Within r2SCAN meta-GGA, Ru substituting for Al at the asymmetric 35.4° grain boundary (1 -4 1)/(-11 -4 5) (Σ27) in CsCl-type RuAl (lowest arrangement found, 1.77 antisite atoms per nm²) (remark: not checked against measurements) is found to have a segregation energy from a substitutional site in bulk RuAl (negative if bound) (mean per antisite atom) of -0.54 eV.